Calculated properties

Task: estimate the r2SCAN+rVV10 result for an Ag(100)/Na2PtO2(011) stack, lattice match 4 (remark: this method failed a lab check: work of separation).
Answer: W_sep 0.661 J m-2

Task: estimate the DFT (r2SCAN) result for Ni2HfGa (Fm-3m).
Answer: E_form -0.6 eV atom⁻¹

Task: estimate the r2SCAN+rVV10 result for a Pt(100)/FePt(100) stack, lattice match 4.
Answer: W_sep 4.76 J m-2, shortest interatomic distance across the interface 2.51 angstrom and work function difference (Pt minus FePt) 1.88 eV

Q: What does r2SCAN+rVV10 give for an InGaP2(112) [zincblende (110)]/PbBr2(100) stack?
A: The W_sep is 0.504 J m-2, the shortest interatomic distance across the interface is 2.64 angstrom and the dipole potential step across the interface is -0.233 eV.